Simulation summary

compound & space group & case & functional & remark & result \\
\hline
monoclinic hafnium oxide & - & substitutional C on the O site paired with substitutional La on the Hf site, on the O site with 4 Hf neighbours at a mean 2.20 Å, net spin 0 μB at charge -1 and 1 μB at charge -2, in a metastable form at charge -2 & DD-r2SCAN & a lower electronic state was found; other motions may carry the capture; the host also self-traps holes; from an extrapolated curve; such barriers missed their lab check, and real ones can be far lower & Marcus activation energy for hole capture by the defect in charge state -2 0.31 eV \\
bixbyite yttrium oxide & - & substitutional Mn on the Y site, on the Y site with 6 O neighbours at a mean 2.28 Å, net spin 4 μB at charge 0 and 5 μB at charge -1 & HISS & the host also self-traps holes; such barriers missed their lab check, and real ones can be far lower & Marcus activation energy for hole capture by the defect in charge state -1 0.16 eV \\
zincblende gallium arsenide & No. 216 & substitutional Zn on the Ga site paired with the As vacancy, net spin 1 μB at charge +1 and 0 μB at charge 0, in a metastable form at charge 0 & HSE06 & one charge is never the lowest (negative U); one vibration describes it poorly; from an extrapolated curve; such barriers missed their lab check, and real ones can be far lower & Marcus activation energy for hole capture by the defect in charge state 0 0.14 eV \\
4H-silicon carbide & - & substitutional P on the C site paired with substitutional Ti on the Si site, on the quasi-cubic site of C and the quasi-cubic site of Si, net spin 0 μB at charge +1 and 1 μB at charge 0 & HSE06 & such barriers missed their lab check, and real ones can be far lower & non-radiative electron-capture barrier by Marcus theory, starting from charge state +1 0.12 eV \\
wurtzite aluminum nitride & - & substitutional Sr on the Al site, net spin 1 μB at charge 0 and 0 μB at charge -1 & HISS & such barriers missed their lab check, and real ones can be far lower & Marcus activation energy for hole capture by the defect in charge state -1 0.18 eV \\
cubic gallium phosphide & - & substitutional Re on the Ga site, net spin 1 μB at charge +1 and 0 μB at charge 0 & HISS & such barriers missed their lab check, and real ones can be far lower & Marcus activation energy for hole capture by the defect in charge state 0 0.46 eV \\
zincblende SiGe & - & substitutional P on the Si site paired with the Si vacancy, an ordered alloy, net spin 1 μB at charge 0 and 2 μB at charge -1 & HSE06 & the spin is unsure; the same atoms are lower as another defect; such barriers missed their lab check, and real ones can be far lower & non-radiative electron-capture barrier by Marcus theory, starting from charge state 0 0.45 eV; Marcus activation energy for hole capture by the defect in charge state -1 0.24 eV \\
HfZrO4 & Pc & Ge on Hf's site, net spin 0 μB at charge 0 and 1 μB at charge -1 & HISS & one charge is never the lowest (negative U); one vibration describes it poorly; the host also self-traps holes; from an extrapolated curve; such barriers missed their lab check, and real ones can be far lower & Marcus activation energy for hole capture by the defect in charge state -1 0.84 eV \\
rutile germanium dioxide & - & substitutional Zn on the Ge site, net spin 2 μB at charge 0 and 1 μB at charge -1, in a metastable form at charge 0 & HISS & a lower electronic state was found; a real capture probably passes through an excited state; the carrier changes its orbital on the way; such barriers missed their lab check, and real ones can be far lower & non-radiative electron-capture barrier by Marcus theory, starting from charge state 0 0.57 eV; Marcus activation energy for hole capture by the defect in charge state -1 0.00 eV \\
β-Ga2O3 & C2/m & Li on Ga's site next to interstitial H, on the Ga site with 4 O neighbours at a mean 1.84 Å, net spin 1 μB at charge 0 and 0 μB at charge -1 & HSE06 & the carrier changes its orbital on the way; the host also self-traps holes; such barriers missed their lab check, and real ones can be far lower & Marcus activation energy for hole capture by the defect in charge state -1 0.00 eV \\